Computed values

With r2SCAN, we obtain for CoNiGe2Si2 [R-3m] a mean density of states in a window of roughly ±0.2 eV centred on E_F of 0.180 states/eV per atom, an intraband plasma frequency ω_p (isotropic average) of 5.276 eV, an ab-plane unscreened plasma frequency of 5.401 eV, an ω_p ∥ c of 5.015 eV, a bulk resistivity × MFP, directional mean of 16.75 10⁻¹⁶ Ω m² and a ρ_0λ within the basal plane of 15.94 10⁻¹⁶ Ω m².